Calculated properties

Sn3Se4Te2 in P3m1, #156, at a pressure of 1 GPa
functional: r2SCAN+D3(BJ)
electronic density of states near the Fermi level (within about 0.2 eV): 0.155 states/eV per atom

Ga4C3 in R-3m, #166, (0001)-plane biaxial strain: -0.8%
functional: optB88-vdW
remark: doubtful: the gap is so narrow that the bands may be crossed or inverted
theoretical band gap: 0.1 eV